Simulation summary

Within GGA-PBE, VTiC2 in R-3m is found to have a shear modulus G of 204 GPa and a Young's modulus of elasticity of 492 GPa.
Within r²SCAN, Ga3Au2 in P63/mmc is found to have a shear modulus G of 25 GPa and a Young's modulus of elasticity of 68 GPa.
Within r²SCAN, Be3CuRh2 in P-3m1 is found to have a shear modulus G of 110 GPa and a Young's modulus of elasticity of 279 GPa.
Within r²SCAN+rVV10, Zn4Cs3Sb5O18 in C2/m is found to have a shear modulus G of 22 GPa and a Young's modulus of elasticity of 58.4 GPa.
Within r²SCAN, Cd2Mg2YLu3 in P-4m2 is found to have a shear modulus G of 31 GPa and a Young's modulus of elasticity of 80 GPa.
Within r²SCAN, NiBaC2 in P4/nmm is found to have a shear modulus G of 23 GPa and a Young's modulus of elasticity of 61 GPa.
Within r²SCAN, A-type yttrium sesquioxide is found to have a shear modulus G of 52 GPa and a Young's modulus of elasticity of 140 GPa. When Y2O3 (Ia-3) is measured, the shear modulus is 67 GPa and the Young's modulus is 170 GPa (ceramic).
ReOs2B in P3m1 (no spin) was studied in r²SCAN, where its shear modulus G equals 244 GPa and its Young's modulus of elasticity equals 607 GPa.
NbHoBS in P63mc was studied in GGA-PBE, where its shear modulus G equals 92 GPa and its Young's modulus of elasticity equals 224 GPa.
Within GGA-PBE, AlCr3Si5 in C2 is found to have a shear modulus G of 145 GPa and a Young's modulus of elasticity of 345 GPa.
ReOsO6 in Fm-3m was studied in r²SCAN, where its shear modulus G equals 133.1 GPa and its Young's modulus of elasticity equals 341 GPa.
Within r²SCAN+rVV10, aluminium metaborate (AlB3O6) in P21/c is found to have a shear modulus G of 52.9 GPa and a Young's modulus of elasticity of 129 GPa.
IrCoThSi2 in P4/nmm was studied in r²SCAN, where its shear modulus G equals 65 GPa and its Young's modulus of elasticity equals 175 GPa.
GaMgGd in P-62m was studied in r²SCAN, where its shear modulus G equals 48.8 GPa and its Young's modulus of elasticity equals 116 GPa.
Within GGA-PBE, ScGdS3 in Pnma is found to have a shear modulus G of 34 GPa and a Young's modulus of elasticity of 89 GPa.
Within r²SCAN, BeB2O4 in I-4 is found to have a shear modulus G of 172 GPa and a Young's modulus of elasticity of 412 GPa.
silicon monophosphide (SiP) in P63/mmc was studied in r²SCAN+rVV10, where its shear modulus G equals 30.8 GPa and its Young's modulus of elasticity equals 74.4 GPa.
Within r²SCAN, Al3BeCu2Y3 in P-62m is found to have a shear modulus G of 56 GPa and a Young's modulus of elasticity of 139 GPa.
Within r²SCAN, MgPtAu4 in Cm is found to have a shear modulus G of 42 GPa and a Young's modulus of elasticity of 114 GPa.
Within r²SCAN+rVV10, BiAgOCl2 in P21/m is found to have a shear modulus G of 22 GPa and a Young's modulus of elasticity of 59 GPa.
Rb2ZrB2O6 in R-3m was studied in r²SCAN+rVV10, where its shear modulus G equals 40.1 GPa and its Young's modulus of elasticity equals 103 GPa.
Within r²SCAN, CoVP2 in P-3m1 is found to have a shear modulus G of 93.1 GPa and a Young's modulus of elasticity of 229 GPa.
Within r²SCAN, HfBa2S4 in I4/mmm is found to have a shear modulus G of 33 GPa and a Young's modulus of elasticity of 84 GPa.
Within r²SCAN, Co4CaSrAs4 in P4/mmm is found to have a shear modulus G of 46 GPa and a Young's modulus of elasticity of 115 GPa.
sulfur(VI) oxide (SO3) in P21/c was studied in r²SCAN+rVV10, where its shear modulus G equals 11 GPa and its Young's modulus of elasticity equals 28 GPa.
VTaScB6 in P6mm was studied in r²SCAN, where its shear modulus G equals 242 GPa and its Young's modulus of elasticity equals 555 GPa.
Be2Mn in Fd-3m (spin polarisation off) was studied in r²SCAN, where its shear modulus G equals 175 GPa and its Young's modulus of elasticity equals 406 GPa.
Os9Ir in R3m was studied in r²SCAN, where its shear modulus G equals 274 GPa and its Young's modulus of elasticity equals 676 GPa.
InPt2Eu2 in C2/c was studied in r²SCAN, where its shear modulus G equals 30 GPa and its Young's modulus of elasticity equals 79 GPa.
MgTi3C2 in P63/mmc was studied in r²SCAN, where its shear modulus G equals 63 GPa and its Young's modulus of elasticity equals 161 GPa.
Within r²SCAN, LuIr3B2 in P6/mmm is found to have a shear modulus G of 136 GPa and a Young's modulus of elasticity of 348 GPa.
BiBaRb in Pnma was studied in r²SCAN+rVV10, where its shear modulus G equals 8.2 GPa and its Young's modulus of elasticity equals 21.4 GPa.